compound & symmetry & method & lattice constant a [Å] & lattice constant b [Å] & lattice constant c [Å] & density [g/cm³] & mean distance to the nearest neighbour [Å] & β of the conventional cell [°] \\
\hline
BrHSTl2 & P21/m & r²SCAN & 6.607 & 4.662 & 9.396 & 6.376 & 2.395 & 110.1 \\